First-principles data

compound & space group & case & functional & remark & result \\
\hline
chalcopyrite Ga$_2$AsP & - & (001) slab, top layer half a plane of Ga, then AsP, from the bulk band edges & HSE06 hybrid DFT & - & valence band maximum below the vacuum level 5.1 eV \\
BaZn(CN$_2$)$_2$ & Pbca, no. 61 & (010) slab, top layer ZnN$_2$, then C, from the bulk band edges & r2SCAN meta-GGA & - & electron affinity 1.6 eV \\
Y$_5$Ge$_3$O & P6$_3$/mcm, no. 193 & (0001) slab, top layer half a plane of Y$_2$O, then Y$_3$Ge$_3$ & r2SCAN meta-GGA & - & E$_{vac}$ − E$_F$ 2.6 eV \\
ZnGaON & Pca2$_1$, no. 29 & - & r2SCAN meta-GGA & - & NN Ga–N separation 1.92 Å; NN Ga–O separation 1.93 Å; NN Zn–N separation 1.97 Å \\
CdZnSi$_2$As$_4$ & I$\bar{4}$, no. 82 & neutral As vacancy (VAs), As-rich & r2SCAN meta-GGA & - & formation enthalpy 2.6 eV \\
CrTaF$_6$ & I4/mmm, no. 139 & (112) slab, top layer half a plane of F, then F, from the bulk band edges & r2SCAN meta-GGA & - & electron affinity 3.5 eV \\
Pb$_x$Ag$_{1-x}$Se (x = 0.867) & Fm$\bar{3}$m, no. 225 & random mixed crystal & r2SCAN+rVV10 & - & ⟨d$_{NN}$(Pb–Se)⟩ 3.04 Å; ⟨d$_{NN}$(Ag–Se)⟩ 2.93 Å \\
MgPuBr$_4$ & P2/m, no. 10 & - & HSE06 hybrid DFT & - & calculated monolayer band gap 0.84 eV \\
wurtzite ZnO & - & defect pair of an Al-on-Zn substitution and a Li-on-Zn substitution (AlZn–LiZn) & PBE0 & Li_Zn probably holds its hole too weakly here & pair binding energy for $\mathrm{Al_{Zn}}$ (q = +1) + $\mathrm{Li_{Zn}}$ (q = -1) ⇌ ($\mathrm{Al_{Zn}}$-$\mathrm{Li_{Zn}}$) (q = 0) (energy released on pairing) 0.55 eV \\
MnTaSe$_4$ & P2/m, no. 10 & - & r2SCAN+rVV10 & - & exfoliation energy per unit area 21.3 meV Å⁻²; exfoliation energy per atom 79 meV/atom; exfoliation energy from a more stable stacking 21.6 meV Å⁻²; single-layer electronic density of states at the Fermi energy 0.32 per eV per atom; work function of the layer 5.30 eV \\
HfZrO$_4$ & Pc, no. 7 & defect pair of a La-on-Zr substitution and an Y-on-Hf substitution (LaZr–YHf), an ordered alloy & HSE06 hybrid DFT & the host may rearrange around La_Zr–Y_Hf(+1) & (0/+) CTL above the VBM 0.65 eV; (0/+) CTL below the CBM 4.93 eV \\
Bi2Ti4O11 & C2/c & neutral O vacancy, site 8f at 0.18 0.26 0.72, O-rich & r2SCAN meta-GGA & - & formation enthalpy 3.8 eV \\
VIrGe & F-43m & (100) surface, ending in Ir over VGe, from the bulk band edges & r2SCAN meta-GGA & - & electron affinity 4.4 eV \\
Rb2HfF6 & P-3m1 & (01-11) surface, ending in 2 F over F, from the bulk band edges & HSE06 hybrid DFT & - & valence band maximum below the vacuum level 10.5 eV \\
LiMg4Os2H13 & P63/mmc & Mg on Li's site, in equilibrium with the phases into which the crystal would decompose & r2SCAN with HSE06 band edges & further charges may be stable & formation energy with the Fermi level at midgap -0.54 eV \\
β′-MoO$_3$ & - & (010) slab, top layer 2 O, then Mo$_2$O$_3$ & r2SCAN meta-GGA & - & displacement of surface oxygen atoms away from the middle of the slab 0.23 Å \\